{"formula": "an extra Ir atom in amorphous Si4O5N2", "case": "charge 0, mean over cells", "xc": "DD-PBE0 on r²SCAN geometries", "remark": "not checked against measurements; a learned potential made the glass", "barrier to diffuse 10 Å from its lowest-energy site [eV]": 3.93}
{"formula": "a C dangling bond (backed by three C, a C on a Si site of the top layer) with Sb in place of the C near the interface of SiO2 on the polar faces of 4H-SiC (model 4)", "case": "1.1 Å into the 4H-SiC from interface 1, the Si face, (0001), of 4H-SiC against SiO2", "xc": "HSE06 hybrid DFT", "remark": "one site in one model; this method missed its lab check", "Fermi contact coupling of 121Sb at the atom carrying the most spin, charge state +1 [MHz]": 2821.2}